Crystal & Symmetry & Case & Method & Theoretical bandgap [eV] \\
\hline
CsIBr$_6$ & C2/m & - & DD-r2SCANH & 2.40 \\
Sr$_3$Bi$_2$Se$_6$ & R$\bar{3}$m & - & DFT (LDA) & 0.63 \\
Sr$_2$ZrTaO$_6$ & Fm$\bar{3}$m & uniaxially strained by -1% along [110] & HSE12s & 0.00 \\
Cu$_2$HgIn$_2$S$_5$ & Cm & - & TASK & 0.42 \\